{"formula": "Ba2Li4GeSi", "sg": "Pmm2", "xc": "r²SCAN", "states at the Fermi level [per eV per atom]": 0.079}
{"formula": "ScNiRh", "sg": "Imma", "xc": "r²SCAN", "states at the Fermi level [per eV per atom]": 0.98}
{"formula": "Pd6Ti5Sc", "sg": "Immm", "xc": "r²SCAN", "states at the Fermi level [per eV per atom]": 0.85}
{"formula": "GaCuTa", "sg": "I4/mmm", "xc": "r²SCAN", "states at the Fermi level [per eV per atom]": 0.37}
{"formula": "Zr5ZnBi3", "sg": "P63/mcm", "xc": "r²SCAN", "states at the Fermi level [per eV per atom]": 0.44}
{"formula": "Zr2Zn16Ga", "sg": "R3m", "xc": "r²SCAN", "states at the Fermi level [per eV per atom]": 0.22}
{"formula": "ZnFeCr2N", "sg": "P4/mmm", "xc": "r²SCAN", "states at the Fermi level [per eV per atom]": 0.51}
{"formula": "Ba2GaAl4Ge3", "sg": "P-4m2", "xc": "r²SCAN", "states at the Fermi level [per eV per atom]": 0.32}
{"formula": "TaInSe4", "sg": "C2/m", "xc": "r²SCAN+rVV10", "states at the Fermi level [per eV per atom]": 0.034}
{"formula": "Ga2V3HfN2", "sg": "P3m1", "xc": "r²SCAN", "states at the Fermi level [per eV per atom]": 0.55}
{"formula": "MnCu2LiCl6", "sg": "C2/c", "xc": "r²SCAN+U", "states at the Fermi level [per eV per atom]": 0.19}
{"formula": "Pt4Ca3Ge4", "sg": "Immm", "xc": "r²SCAN", "states at the Fermi level [per eV per atom]": 0.40}